r2SCAN+rVV10 run on double-layer α-In2Se3 with an AbBcA lower layer (4-fold side down) and a BaCcB upper layer (4-fold side up), εxx = εyy = -2%, atomic planes listed from the bottom, A/B/C for anions and a/b/c for cations (remark: not checked against measurements; a layer's own planes slip at some shifts, so it may keep its form only by symmetry) finished: interlayer separation measured between the facing planes of atoms = 3.114 Å, electrostatic potential jump from the vacuum below to the vacuum above = 16.1 mV, frequency of the shearing vibration between rigid layers = 11.7 1/cm, rigid-layer breathing mode frequency = 21.1 1/cm, atom-averaged electrostatic potential of the upper layer minus that of the lower layer = 15.8 mV, interlayer charge transfer (electrons moved from the lower to the upper layer) = -0.53 ×10¹² cm⁻²